First-principles data

When boron trapped by the cobalt vacancy in CoSi2 (cobalt disilicide) (space group No. 225) (B in 8-fold Si coordination) is calculated with DFT (r2SCAN), the nearest B–Si separation is 2.28 Å and the d(B–V_Co) with the vacancy at the nearest ideal Co site is 0.00 Å.